First-principles data

TiAu$_{9}$ (No. 12), Cd replacing Au ($\mathrm{Cd_{Au}}$) (site 2 of 5), 1 of 27 replaced by HSE (remark: doubtful: it includes the strain energy of another functional's geometry) → substitution energy -0.54 eV
B1 ZrN, Ag replacing Zr ($\mathrm{Ag_{Zr}}$), 1 of 27 replaced by GGA-PBEsol → substitution energy 5.48 eV